Computed values

With RPA@r2SCAN, we obtain for HfLi2P2 in P-3m1 a ΔHf of -1.01 eV/atom.
With hybrid DFT (HSE06), we obtain for ordered BeZnSe1.5S0.5 in Cm (remark: doubtful: it includes the strain energy of another functional's geometry) a ΔHf of -0.91 eV/atom.
Calculations on ordered BeZnSe0.5Te1.5 in Cm with DFT-LDA (remark: doubtful: it includes the strain energy of another functional's geometry) yield a ΔHf of -0.44 eV/atom.
Calculations on TiMoAl in P63/mmc with hybrid DFT (HSE06) yield a ΔHf of -0.31 eV/atom.
With SOGGA, we obtain for Mo2Al3 in Fdd2 (remark: doubtful: it includes the strain energy of another functional's geometry) a ΔHf of -0.09 eV/atom.
Calculations on In3Al4P7 in R3m with vdW-DF-C09 (remark: doubtful: it includes the strain energy of another functional's geometry) yield a ΔHf of -0.39 eV/atom.
Calculations on Ag2Cs3I in P4/mmm with rev-vdW-DF2 yield a ΔHf of -0.58 eV/atom.
With r2SCAN+SOC, we obtain for ZnPdZr4 in P4/mmm a ΔHf of -0.37 eV/atom.
Calculations on ordered Mg0.875Zn0.125 in Fm-3m with DFT-LDA yield a ΔHf of 0.04 eV/atom.
Calculations on ordered CdCuSi0.5Ge0.5 in P-6m2 with vdW-DF-cx yield a ΔHf of 0.22 eV/atom.
With hybrid DFT (HSE06), we obtain for BaSrZn2SiSn in P3m1 a ΔHf of -0.49 eV/atom.
Calculations on ordered Mg0.4Cd0.4Hg0.2Se in Imm2 with DFT-LDA yield a ΔHf of -0.71 eV/atom.
Calculations on V3Zr3C2N4 in P3m1 with N12 yield a ΔHf of -1.02 eV/atom.
With hybrid DFT (HSE06), we obtain for Bi2Ba5O2 in P4/mmm a ΔHf of -1.78 eV/atom.
Calculations on ZnLiCsSe2 in I-4m2 with hybrid DFT (HSE06) (remark: doubtful: it includes the strain energy of another functional's geometry) yield a ΔHf of -1.23 eV/atom.
Calculations on Sc2GaAl3N6 in P3m1 with DFT-LDA (remark: doubtful: it includes the strain energy of another functional's geometry) yield a ΔHf of -1.62 eV/atom.